DFT results

crystal & symmetry & system & theory & remark & result \\
\hline
tetragonal SnPb4STe4 & I4/mmm, tetragonal & -1.6% uniaxial strain along [001] & HSE & - & calculated direct band gap 0.628 eV \\
Al4C2SSe & I-4 & - & HSE & - & enthalpy of formation -0.61 eV/atom \\
trigonal InLaGeN2O2 & P3m1, trigonal & - & r²SCAN & - & me* 0.37 mₑ \\
triclinic C5H7N11O6 & P-1, triclinic & at 2 GPa & r2SCAN+D4 & - & calculated direct band gap 1.919 eV \\
monoclinic Ta3TeSe5 & Cm, monoclinic & - & HSE06+D3(BJ) & doubtful: it includes the strain energy of another functional's geometry & enthalpy of formation -0.82 eV/atom \\
orthorhombic PdPt2Ru8Mn & Amm2, orthorhombic & - & r²SCAN & not the ground state & total magnetic moment per atom 0.24 μB per atom \\
orthorhombic Mo6Ta & Fmmm, orthorhombic & - & GGA-PBEsol & - & cell volume per atom 15.6 Å^3/atom \\
Cd2GeO4 & I-42d & - & r²SCAN & - & incompressibility 84 GPa \\